compound; system; method; remark; core-level Ru 3d5/2 binding-energy shift (relative to Ru bonded to 10 C in gaseous Ru(C6H6)(chd), after adding the adsorbate-free surface's work function) [eV]
clean RuAl(110); Ru atom (bonded to 4 C, and to 2 Ru and 2 Al of the surface) of intact adsorbed (benzene)(1,3-cyclohexadiene)ruthenium, surface concentration Γ = 1.00 nm⁻²; RPBE ΔSCF on r2SCAN+rVV10 geometries; "not checked against measurements; partly dissociated, with a bond stretched by over 18%; at best metastable, as a reacted form is lower; less sure for a transition metal in a compound"; -1.26